Q: What does LAK on r²SCAN geometries give for In2O3 (Ia-3) with W on 3.12% of the In sites (9.5×10²⁰ cm⁻³) (periodic array of neutral dopants, site beside 6 O, at the undoped r2SCAN lattice, site symmetry 2, no spin-orbit coupling) (remark: not checked against measurements; another form is close in energy, and other methods may prefer it)?
A: The proportion of the CBM wavefunction residing on W is 1.1 % and the CBM exchange splitting ΔEex (minority − majority) is 0.026 eV.